* tetragonal Al<sub>5</sub>GeP<sub>4</sub>(120) surface (I-4): DFT (PBEsol) specific surface energy 0.8 J/m²
* orthorhombic CdInCl<sub>3</sub>(001) surface (Pnma): r2SCAN+rVV10 specific surface energy 0.2 J/m²
* tetragonal Ca<sub>3</sub>Zn<sub>2</sub>Ta<sub>2</sub>SiO<sub>12</sub>(100) surface (I4<sub>1</sub>/acd): r2SCAN meta-GGA specific surface energy 1.4 J/m²
* hexagonal Mn<sub>2</sub>Ni<sub>3</sub>Ga(10-13) surface (P6<sub>3</sub>/mmc): r2SCAN meta-GGA specific surface energy 1.9 J/m²
* rhombohedral FeNi<sub>2</sub>Ir<sub>2</sub>(0001) surface (R-3m): r2SCAN meta-GGA specific surface energy 2.1 J/m²
* orthorhombic Sr<sub>2</sub>SnSe<sub>4</sub>(110) surface (Ama2): r2SCAN+rVV10 specific surface energy 0.4 J/m²
* orthorhombic Ti<sub>5</sub>WAlSnO(101) surface (Pmn2<sub>1</sub>): DFT (PBEsol) specific surface energy 2.2 J/m²
* tetragonal Er<sub>2</sub>NiRhSb<sub>2</sub>(100) surface (P-4m2), non-spin-polarized: r2SCAN+rVV10 specific surface energy 1.5 J/m²